We ran DD-RSH-CAM on lithium replacing zinc in orthorhombic GaInZnO4 in #63 and found that its transition level ε(0/−) measured from the VBM is 2.14 eV and its transition level ε(0/−) measured down from the CBM is 1.93 eV.

When a complex of a substitutional silicon dopant and a hydrogen interstitial in Ge is calculated with DFT-r2SCAN, the transition level ε(+/−) measured from the VBM is 0.11 eV.

When a titanium-on-hafnium antisite in triclinic Ti2HfCaO7 in #2 (site 2i at 0.5 0.76 0.97) is calculated with r2SCAN with HSE06 band edges (remark: further charges may be stable), the transition level ε(4+/0) measured from the VBM is 1.08 eV and the transition level ε(4+/0) measured down from the CBM is 3.55 eV.

We ran DFT-HSE06 on a vacant cadmium site in tetragonal ordered CdTe0.5Se0.5 in #115 and found that its transition level ε(2+/0) measured from the VBM is 0.26 eV, its transition level ε(2+/0) measured down from the CBM is 1.09 eV, its transition level ε(0/−) measured from the VBM is 0.77 eV, its transition level ε(0/−) measured down from the CBM is 0.59 eV, its transition level ε(−/2−) measured from the VBM is 0.77 eV and its transition level ε(−/2−) measured down from the CBM is 0.59 eV.

We ran DFT-HSE06 on fluorine replacing selenium in monoclinic Sc2Se3 in #12 (site 4i at 0.26 0 0.75) and found that its transition level ε(+/0) measured from the VBM is 1.39 eV and its transition level ε(+/0) measured down from the CBM is 0.01 eV.

When zinc replacing gallium in Rh2O3(II)-type Ga2O3 is calculated with r2SCAN with HSE06 band edges, the transition level ε(0/−) measured from the VBM is 1.49 eV and the transition level ε(0/−) measured down from the CBM is 2.81 eV. In the lab, Ga2O3 (β, C2/m) shows a defect level above the valence band of 0.79 eV (film, for Zn, deep acceptor, Zn on Ga site, Mg-Zn co-doped, optical absorption).

We ran DD-RSH-CAM on lithium replacing zinc in monoclinic SnZnSbAs in #9 and found that its transition level ε(0/−) measured from the VBM is 0.01 eV and its transition level ε(0/−) measured down from the CBM is 0.57 eV.

When Dy on Ag's site in RbAg3S2 in C2/m (site 4i at 0.4 0 0.35) is calculated with r2SCAN with HSE06 band edges (remark: further charges may be stable; 4f levels left out), the transition level ε(2+/+) measured from the VBM is 1.06 eV, the transition level ε(2+/+) measured down from the CBM is 0.08 eV, the transition level ε(+/0) measured from the VBM is 1.12 eV and the transition level ε(+/0) measured down from the CBM is 0.02 eV.